formula & symmetry & functional & remark & result \\
\hline
FrO8Se2Y & No. 147 & r²SCAN & - & m_e* in the ab plane 0.59 m_e; electron effective mass along [001] 0.66 m_e \\
Cs5H4Br & C2/m & r²SCAN+rVV10 & - & energy above hull (E_hull) 31 meV per atom; E_coh 2.09 eV per atom; ρ 3.60 g/cm^3 \\
Si4Y2Zr3 & No. 14 & r²SCAN & - & average Y Bader charge 1.58 e; average Zr Bader charge 1.24 e; average Si Bader charge -1.72 e \\
Mg2Zr & No. 12 & r²SCAN & - & lightness (L*) 82; color coordinate a* -1; color parameter b* 1; C*_ab 1 \\
FeGe2MgO6 & No. 15 & r²SCAN+U & - & C11 226 GPa; C12 86.7 GPa; C13 84.1 GPa; C22 205 GPa; C23 95.9 GPa; C33 256 GPa \\
C13H17BrO3 & No. 4 & r²SCAN+rVV10 & elastically unstable & ρ 1.59 g/cm^3 \\
P2SeY3 & No. 71 & r²SCAN & - & reflectance at 450 nm 30 %; reflectance at 550 nm 26 %; reflectance at 633 nm 22 %; reflectance at 650 nm 20 % \\
Cu3Ga4RhSr2 & No. 115 & r²SCAN & - & bare Drude plasma energy 5.01 eV; minimum unscreened plasma energy over polarizations 3.58 eV; lowest plasmon energy 12.71 eV; plasmonic FOM (−Re ε/Im ε) at 633 nm 1.0; solar-weighted absorptance of an optically thick sample 30 %; fraction of daylight transmitted by a 10-nm-thick film 35 % \\